First-principles data

* CoPt2Ni (R-3m), (11-20) facet, 5.3 Å slab: r²SCAN magnetic moment per atom 0.95 μB/atom
* Ca2CuF8 (C2/m): PBEsol+D3(BJ) magnetic moment per atom 0.00 μB/atom
* Mn2NiAl3 (P4/mmm), (110) facet, 7.8 Å slab: LDA magnetic moment per atom 0.90 μB/atom
* Cs2RbCrF6 (Fm-3m): r²SCAN magnetic moment per atom 0.30 μB/atom